First-principles data

In2ZnS4 in I41/amd, no. 141, neutral antisite Zn on the In sublattice (Zn(In)), 28 atoms per supercell, pure elements as reference; LAK (remark: doubtful: it includes the strain energy of another functional's geometry); defect formation energy: 1.52 eV
MgLi11 in P-6m2, no. 187, neutral Li vacancy (V(Li)) (site 2 of 6), supercell size: 48 atoms, chemical potential limit: Li-rich; PBE (remark: doubtful: it includes the strain energy of another functional's geometry); defect formation energy: 0.52 eV
C15 Pt2Na, neutral Na vacancy (V(Na)), supercell size: 24 atoms, chemical potential limit: Pt-rich; SevenNet-0 (machine-learned potential); defect formation energy: 1.12 eV
Ge2Sb4Se3Te5, neutral Sb vacancy (V(Sb)) (site 2 of 4) in a sheet, 28 atoms per supercell, pure elements as reference; LDA (remark: doubtful: it includes the strain energy of another functional's geometry); defect formation energy: 1.02 eV